Calculated properties

Task: estimate the r2SCAN+rVV10 result for an F atom (bonded to In of the surface; F-surface In 2.09 Å) of reacted ClF3 (split into ClF2O (with O from the slab, on In) and F (on In)) on amorphous InGaZnO4 with 6.9 OH per nm² (coverage 0.86 per nm²) (remark: one small patch, and a learned potential made the glass; the surface is metastable, as it has a lower form; other products may be lower).
Answer: z coordinate relative to the highest non-hydrogen atom of the slab without adsorbate -0.5 Å

Task: estimate the r2SCAN on r2SCAN+rVV10 geometries result for reacted tBuCOOH (turned into C6H13O2 (with CH3 from the slab, on Si)) on trimethylsilylated α-cristobalite SiO$_{2}$(101) (2.4 OSiMe3/nm², 2.4 OH/nm²) (adsorbed at an areal density of 0.61/nm²) (remark: one of several forms of this termination; other products may be lower).
Answer: change in vacuum level on adsorption (after minus before) -0.28 eV